Calculated properties

r2SCAN+rVV10 predicts that a Cd dopant on a Ge site in α-GeSe has a nearest-neighbor Cd-Se distance (charge state 0) of 2.69 Å, a Δr(Cd) from the lattice site, q = 0 of 0.47 Å, a nearest-neighbor Cd-Se distance (charge state -1) of 2.78 Å, a Δr(Cd) from the lattice site, q = -1 of 0.47 Å, a nearest-neighbor Cd-Ge distance (charge state -2) of 2.77 Å and a Δr(Cd) from the lattice site, q = -2 of 0.52 Å.